Simulation summary

At the DFT (PBEsol) level, randomly distributed Cl_Co substitutional defects in CoSi2 [Fm-3m] (9% of Co sites, equivalent to 2.9 per 100 total lattice sites) (remark: many defects may have changed form on relaxing) shows a minimum interatomic distance r_min for Cl-Cl pairs of 3.02 Å, a shortest Cl–Co distance of 3.05 Å, a shortest Cl–Si distance of 2.14 Å, a minimum interatomic distance r_min for Co-Co pairs of 3.67 Å, a shortest Co–Si distance of 2.18 Å and a minimum interatomic distance r_min for Si-Si pairs of 2.40 Å. According to DFT (PBEsol), randomly distributed Cl_Si substitutional defects in NiSi [Pnma] (12% of Si sites, equivalent to 6.2 per 100 total lattice sites) has a minimum interatomic distance r_min for Cl-Cl pairs of 2.95 Å, a shortest Cl–Si distance of 2.79 Å, a shortest Cl–Ni distance of 2.15 Å, a minimum interatomic distance r_min for Si-Si pairs of 2.53 Å, a shortest Si–Ni distance of 2.20 Å and a minimum interatomic distance r_min for Ni-Ni pairs of 2.35 Å.